Q: What does DD-PBE0 on HSE06 geometries give for a nitrogen vacancy defect neighboring a substitutional calcium impurity at the gallium site in GaN (charge +1, spin 1/2, about Cs symmetry, nucleus: Ga with 4 N at 1.92 to 1.98 Å, 3.02 Å from the atom with the most spin, mean of 2 alike) (remark: rough, as it's sensitive to the k-mesh; the isotropic part lacks core polarization)?
A: The A_iso(⁶⁹Ga) is 25.3 MHz and the b(⁶⁹Ga) (axial hf term, A∥ = a + 2b) is 1.97 MHz.